Calculated properties

[PBE+D3(BJ)] PtHfSe4 (P2/m, No. 10): volume = 22.4 Å3/atom